Calculated properties

| compound | symmetry | case | theory | γ_surf [J m⁻²] |
|---|---|---|---|---|
| Zr4RuRh | P4/mmm | (110) surface, 4.6 Å film | DFT-r2SCAN | 1.8 |
| cubic RhNiCuZn(110) slab | F-43m | d_slab = 4.1 Å | DFT-PBEsol | 1.9 |